Computed values

Compound	Space group	Theory	Volume [Å³/atom]
Sr3Ni2Sn4	C2/m, No. 12	r2SCAN	26.5
YbNb(PO4)2	C2/m	r2SCAN	12.8
Nb4V2C3S3	C2/c, No. 15	r2SCAN	13.1
Rb3Ag2MgF9	P-3m1	r2SCAN	15.4
C14H17FN2O2S	P21, No. 4	r²SCAN+rVV10	9.1
Cs2PbZr3O8	R3m, No. 160	r2SCAN	19.0
Y2Ni3PtGe4	P-4m2, No. 115	r2SCAN	16.3
LaAu4Al4	P42/nmc, No. 137	r2SCAN	19.4
Ag3TaI2F6	C2/m, No. 12	r2SCAN	21.2
Fr2K2OI2	I4/mmm, No. 139	r²SCAN+rVV10	40.2
NiTi2S4	Cm, No. 8	r2SCAN	17.1
MnPO4	C2/c	r²SCAN+U	11.6
MnPd6Ag3	P21/m	r2SCAN	15.6
Ti3VGa2N2	P3m1, No. 156	r2SCAN	12.6
Mg3Rh5P2	P4/mbm, No. 127	r2SCAN	14.8
MgVO(PO4)	P-1, No. 2	r²SCAN+U	11.2